Simulation summary

r²SCAN ΔSCF predicts that a Zn atom (neighbours O at 1.92, 2.08 and 2.13 Å; H at 1.63 Å; nearest metal Ga at 3.14 Å; 1.63 Å from the defect) at interstitial H (charge -1; as H on metal; nearest metals Zn at 1.6 Å, Ga at 1.9 Å, Zn at 2.7 Å, Zn at 3.0 Å and Zn at 3.6 Å) in amorphous form of InGaZnO4 (remark: not checked against measurements; a learned potential made the glass; usually not the lowest form at this charge; without the cell's charged background, about 0.2 eV higher per unit of positive charge) has a Zn 2p core-level binding energy shift relative to the Zn average in the defect-free film of 0.07 eV.